We ran r2SCAN meta-GGA on shandite-type Rh3In2S2 (r2SCAN-relaxed structure) and found that its ballistic conductance per unit area across the (0001) plane is 0.355 ×10¹⁵ S/m², its ballistic conductance per unit area across the (10-10) plane is 0.359 ×10¹⁵ S/m², its ballistic conductance per unit area across the (11-20) plane is 0.358 ×10¹⁵ S/m² and its ballistic conductance per unit area across the (10-11) plane is 0.376 ×10¹⁵ S/m².

When MgAu2Ga intermetallic in P6_3/mmc (r2SCAN-relaxed structure) is calculated with LAK, the ballistic conductance per unit area across the (0001) plane is 0.359 ×10¹⁵ S/m², the ballistic conductance per unit area across the (10-10) plane is 0.606 ×10¹⁵ S/m², the ballistic conductance per unit area across the (11-20) plane is 0.577 ×10¹⁵ S/m² and the ballistic conductance per unit area across the (10-11) plane is 0.580 ×10¹⁵ S/m².